Computed values

| formula | symmetry | case | functional | binding energy (positive if they attract) (Ga_Zr(-1) + Y_Zr(-1) → Ga_Zr–Y_Zr(-2)) [eV] |
|---|---|---|---|---|
| monoclinic ZrO2 | P21/c | Ga on Zr's site next to Y on Zr's site | DFT-HSE06 | 0.03 |